rev-vdW-DF2 predicts that H loss from SiH2I2* to give SiHI2* and H* on the Si-terminated (111) facet of C54-type TiSi2 already carrying 8.8 Si adatoms per nm² (in-plane cell area 1.36 nm²) (remark: this method missed its lab check on clean surfaces' barriers) has a forward activation barrier from the adsorbed reactant of 0.80 eV, a reverse activation energy relative to the separately adsorbed products of 1.44 eV and a saddle-point energy with respect to the gaseous reactant of 0.25 eV.
optB88-vdW//rev-vdW-DF2 predicts that the surface reaction Al(CH3)2ClF_ads → Al(CH3)2F_ads + Cl_ads on RuAl(110), Al/Ru termination (remark: the same calculation in rev-vdW-DF2 missed its lab check; an adsorbate has partly split) has a forward activation barrier from the adsorbed reactant of 0.04 eV.
rev-vdW-DF2 predicts that the reaction Al(dmap)I2* → AlI2* + dmap* on Al-terminated Ni2Al3(10-11) (dmap: 1-dimethylamino-2-propoxide) (remark: this method missed its lab check; the barrier may be far too high, as the path may not begin at the reactant's lowest pose; DFT didn't follow the whole path; further bonds break past the saddle) has a forward activation barrier from the adsorbed reactant of 0.75 eV and a saddle-point energy with respect to the gaseous reactant of -1.34 eV.
r²SCAN+rVV10//rev-vdW-DF2 predicts that the reaction Rh(cod)(Cp)* → Rh(cyclo[CCHCHCHCH])(cod)* + H* on Rh(211) (cod: 1,5-cyclooctadiene) (remark: the same calculation in rev-vdW-DF2 missed its lab check; an adsorbate's ring lies on the surface, and has nearly left its metal; the slab's lower magnetic state isn't used) has a forward activation barrier from the adsorbed reactant of 0.38 eV.